Crystal; Space group; Functional; Result
CsPtAtO₆; P312, trigonal; HSE06; "theoretical minimum direct band gap 2.29 eV; theoretical Eg^SOC 1.92 eV; theoretical spin-orbit-corrected direct band-gap energy 1.99 eV"
Sc₆C₂NSe₃; C2/m, monoclinic; r2SCAN; "optical dielectric constant (real part, 633 nm) 13; imaginary dielectric function ε2(633 nm) 5.9"